Calculated properties

Si, Al–Ga defect pair (Al(Si)–Ga(Si)), spin magnetic moments of 0 and 1 μB in charge states 0 and -1, respectively by DFT-r2SCAN (remark: this method missed its lab check) → (0/−) acceptor level above the valence band 0.24 eV, (0/−) acceptor level below the conduction band 0.54 eV
monoclinic HfO2 (space group P21/c), Al on Hf's site next to Al on Hf's site, net spin 1 μB at charge -1 and 0 μB at charge -2, in a metastable form at charge -1 by HISS (remark: one charge is never the lowest (negative U); this method missed its lab check) → (−/2−) double acceptor level above the valence band 1.56 eV, (−/2−) double acceptor level below the conduction band 5.01 eV
2H-MoSe₂ (space group No. 194), K substituting for Mo (K(Mo)) by DFT-HSE06 (remark: a less sure level) → (0/−) acceptor level above the valence band 0.30 eV, (0/−) acceptor level below the conduction band 1.11 eV, (−/2−) double acceptor level above the valence band 0.79 eV, (−/2−) double acceptor level below the conduction band 0.63 eV
theta-Al₂O₃, Hf substituting for Al (Hf(Al)), Al site type: 6 × O at mean 1.93 Å, spin polarization 1 μB at q = 0 and 0 μB at q = -1 by DFT-HSE06 → (0/−) acceptor level above the valence band 5.82 eV, (0/−) acceptor level below the conduction band 0.76 eV
beta-Si3N4 (space group P63/m), Ti on Si's site next to interstitial H, net spin 1 μB at charge 0 and 0 μB at charge -1, in a metastable form at charge -1 by DFT-HSE06 (remark: a lower electronic state was found) → (0/−) acceptor level above the valence band 4.94 eV, (0/−) acceptor level below the conduction band 0.82 eV
beta-SiC, F substituting for C (F(C)), spin magnetic moments of 1 and 0 μB in charge states +2 and +1, respectively by DFT-r2SCAN (remark: this method missed its lab check) → (2+/+) double donor level above the valence band 0.89 eV, (2+/+) double donor level below the conduction band 0.83 eV
hexagonal GeO₂, Pt at an interstitial site (Ptᵢ) by DFT-HSE06 (remark: a lower state may be missing; spin-orbit coupling matters here, and is left out; less sure for a partly filled d or f shell; the host's gap may be too narrow; this method missed its lab check) → (3+/2+) triple donor level above the valence band 0.80 eV, (3+/2+) triple donor level below the conduction band 4.79 eV, (2+/+) double donor level above the valence band 2.87 eV, (2+/+) double donor level below the conduction band 2.72 eV, (+/0) donor level above the valence band 3.28 eV, (+/0) donor level below the conduction band 2.30 eV
cubic AlP, Ba substituting for Al (Ba(Al)) by G0W0@r2SCAN + r2SCAN relaxation energies (remark: not converged with the cell's size; not checked against measurements) → (+/0) donor level above the valence band 0.92 eV, (0/−) acceptor level above the valence band 1.49 eV
monoclinic Al₇BN₈ (space group No. 8), Pd substituting for B (Pd(B)), atomically ordered alloy by DFT-HSE06 (remark: less sure for a partly filled d or f shell; the host's gap may be too narrow) → (+/0) donor level above the valence band 0.95 eV, (+/0) donor level below the conduction band 4.09 eV, (0/−) acceptor level above the valence band 1.83 eV, (0/−) acceptor level below the conduction band 3.21 eV, (−/2−) double acceptor level above the valence band 2.76 eV, (−/2−) double acceptor level below the conduction band 2.28 eV
cubic MgZn₃Se₄ (space group No. 215), Mo substituting for Zn (Mo(Zn)), atomically ordered alloy by DFT-HSE06 (remark: less sure for a partly filled d or f shell; the host's gap may be too narrow) → (2+/+) double donor level above the valence band 0.83 eV, (2+/+) double donor level below the conduction band 1.81 eV, (+/0) donor level above the valence band 1.60 eV, (+/0) donor level below the conduction band 1.04 eV
cubic SrTiO₃ (space group No. 221), Ar at an interstitial site (Arᵢ) by DD-RSH-CAM (remark: the carriers may be the host's own; a lower state may be missing; the guest may have taken a host atom's site; this method missed its lab check) → (2+/0) transition level above the valence band 2.59 eV, (2+/0) transition level below the conduction band 1.68 eV
monoclinic Ga₂O₃, F–vacancy defect pair (F(O)–Vac(Ga)), 4 O around the Ga site (mean 1.84 Å) and 3 Ga around the O site (mean 1.91 Å), M = 2 μ_B for charge 0, 1 μ_B for charge -1 by DFT-r2SCAN (remark: this method missed its lab check) → (0/−) acceptor level above the valence band 0.48 eV, (0/−) acceptor level below the conduction band 2.55 eV